DFT results

rhombohedral AlO6Sc3 (space group R-3) was studied in DFT (r2SCAN) (remark: without LO-TO splitting), where its top zone-centre optical mode equals 709 1/cm. monoclinic Nb2O8PbSr (space group C2/m) was studied in HSE12s (remark: without LO-TO splitting), where its top zone-centre optical mode equals 948 1/cm. orthorhombic LaYO3 (lanthanum yttrium oxide) (space group Imma) was studied in DFT-PBEsol (remark: without LO-TO splitting), where its top zone-centre optical mode equals 632 1/cm. rhombohedral CoGeNiSi3 (space group R3m) (+1.6% uniaxial strain along [0001]) was studied in SevenNet-l3i5 (machine-learned potential) (remark: without LO-TO splitting), where its top zone-centre optical mode equals 350 1/cm. Within MEAM (force field), hexagonal Fe3Ni (space group P63/mmc) (remark: not the ground state; without LO-TO splitting) is found to have a top zone-centre optical mode of 264 1/cm. Pb4SnS4Se (space group R-3m) (-2% biaxial strain in the (0001) plane) was studied in GAM (remark: without LO-TO splitting), where its top zone-centre optical mode equals 222 1/cm. Within N12, monoclinic Se2SnTe2Zn2 (space group P2) (remark: without LO-TO splitting) is found to have a top zone-centre optical mode of 212 1/cm. tetragonal FeMnZn4 (space group P4/mmm) was studied in DFT (r2SCAN) (remark: without LO-TO splitting), where its top zone-centre optical mode equals 238 1/cm. Within DFT (r2SCAN), rhombohedral Al3As6Ga4P (space group R3m) (+3% uniaxial strain along [0001], other dimensions held) (remark: without LO-TO splitting) is found to have a top zone-centre optical mode of 396 1/cm. Within MACE-MPA-0 (machine-learned potential), B4NP3 (space group P3m1) (remark: without LO-TO splitting) is found to have a top zone-centre optical mode of 780 1/cm. rhombohedral ordered In0.4Ga0.6As0.2P0.8 (space group R3m) was studied in DFT-PBEsol (remark: without LO-TO splitting), where its top zone-centre optical mode equals 366 1/cm. In5Ga2P7 (space group I-4m2) (on the lattice of In5Ga2As7) was studied in PET-OMAD-S (machine-learned potential) (remark: without LO-TO splitting), where its top zone-centre optical mode equals 305 1/cm. Within DFT (r2SCAN), monoclinic LiNaSe3Zr (space group C2/m) (+1.6% biaxial strain in the (001) plane, other dimensions held) (remark: without LO-TO splitting) is found to have a top zone-centre optical mode of 272 1/cm. trigonal HfS2SnTe2 (space group P3m1) was studied in rVV10 (remark: without LO-TO splitting), where its top zone-centre optical mode equals 275 1/cm. Within DFT (r2SCAN), cubic CoPtSi (space group F-43m) (on the lattice of IrPtSi) (remark: without LO-TO splitting) is found to have a top zone-centre optical mode of 320 1/cm. Within DFT-PBEsol, tetragonal AgCuSe4SiZn (space group I-4) (+1% biaxial strain in the (100) plane) (remark: without LO-TO splitting) is found to have a top zone-centre optical mode of 391 1/cm.